Computed values

We ran HISS on a Ga vacancy near the interface of Al2O3 on GaN(0001) (6.1 Å into the GaN from interface 1, the Ga face, (0001), of GaN against Al2O3, at a site bonded to 4 N) (remark: one site in one model; the defect moves or rebonds away from this site; not converged with the cell's size; the same calculation in HSE06 missed its lab check) and found that its transition level above valence band of GaN (+4/+3) is 0.63 eV, its transition level above valence band of GaN (+3/+2) is 1.18 eV and its transition level above valence band of GaN (+2/0) is 1.33 eV.